monoclinic Zr$_{4}$CN$_{3}$ in Pm / DFT (PBEsol) (remark: without LO-TO splitting) / top zone-centre optical mode 667 cm⁻¹